Calculated properties

| compound | symmetry | method | lead of parallel spins by the RPA [meV per magnetic atom] |
|---|---|---|---|
| 2H-BaMnO3 | P63/mmc | the RPA on the spins' coupling (on r²SCAN+U's orbitals) | -126 |